{"formula": "Bi2GeTe4", "sg": "R-3m", "xc": "HSE06+D3", "net magnetic moment μ [μB per atom]": 0.00}
{"formula": "rhombohedral CaIr3LaLi", "sg": "R3m, no. 160", "xc": "DFT-r2SCAN", "cell volume per atom [Å³ per atom]": 18.3}
{"formula": "orthorhombic BBr4Na", "sg": "Cmcm, no. 63", "xc": "r2SCAN+rVV10", "computed direct band gap [eV]": 4.75}
{"formula": "cubic Br6K2Sn", "xc": "DFT-HSE06", "computed direct band gap [eV]": 2.27}
{"formula": "tetragonal Nb4NiP", "sg": "P4/mcc, no. 124", "xc": "DFT-r2SCAN", "density ρ [g/cm3]": 8.18, "E_compound − E_competing phases [meV per atom]": 60, "atomization energy per atom [eV/atom]": 6.13, "D(E_F) [per eV per atom]": 0.73}
{"formula": "CsAuS", "sg": "Cmcm", "xc": "DFT-HSE06", "computed energy band gap [eV]": 2.74}
{"formula": "orthorhombic Au2HgK3", "sg": "Cmcm, no. 63", "xc": "r2SCAN+rVV10, for the best-conducting or the mean polarisation", "lowest plasmon energy ħω_p (highest-conductivity or averaged polarization) [eV]": 7.06}
{"formula": "SrCu", "sg": "P63/mmc", "xc": "DFT-PBEsol", "product λ⟨ω²⟩ of EPC constant and mean square phonon frequency [meV²]": 25, "logarithmically averaged phonon energy ħω_log [meV]": 10.4}
{"formula": "cubic Be15Cu8Hf6", "sg": "Fm-3m, no. 225", "xc": "DFT-r2SCAN", "redness minus yellowness (a* − b*)": -5}
{"formula": "2H-NbSe2", "xc": "r2SCAN+D4", "computed energy band gap [eV]": 0.00, "experiment": "band gap = 0 eV (2H, a metal, no gap)"}
{"formula": "rhombohedral BO3Y", "sg": "R-3c, no. 167", "xc": "DFT-r2SCAN", "net magnetic moment μ [μB per atom]": 0.00}
{"formula": "Rh3Sb", "sg": "Pm-3m", "xc": "DFT-r2SCAN", "formation energy from the elements [eV/atom]": -0.27}